| compound | symmetry | theory | result |
|---|---|---|---|
| CaZn10Ga2 | Fmmm | r2SCAN | mean atoms-in-molecules (AIM) basin volume for Ca 13.9 Å^3; mean atoms-in-molecules (AIM) basin volume for Zn 15.7 Å^3; mean atoms-in-molecules (AIM) basin volume for Ga 17.1 Å^3 |
| LaAg2O4 | C2/c | r2SCAN | electron effective mass 3.00 m_0 |
| ZrPd9Sn2 | P4/mmm | r2SCAN | average Zr Bader charge 1.83 e; average Pd Bader charge -0.39 e; average Sn Bader charge 0.85 e |
| ScFe3Ge2 | P63/mmc | r2SCAN | Ge NQCC (absolute value) 18.5 MHz; highest NQR transition frequency for Ge 3.08 MHz |
| Hf2NbMn | P4/mmm | r2SCAN | average Hf Bader charge 0.73 e; average Nb Bader charge -0.69 e; average Mn Bader charge -0.77 e |
| MoNi5Pt6 | Immm | r2SCAN | Ni–Pt nearest-neighbor distance 2.61 Å; Mo–Ni nearest-neighbor distance 2.65 Å |
| SrMn6As4 | P-6m2 | r2SCAN | mean atomic volume 17.9 Å3/atom |
| La6CP2S3 | C2/m | r2SCAN+rVV10 | reflectivity (450 nm) 26 %; reflectivity (550 nm) 23 %; reflectivity (633 nm) 18 %; reflectivity (650 nm) 17 % |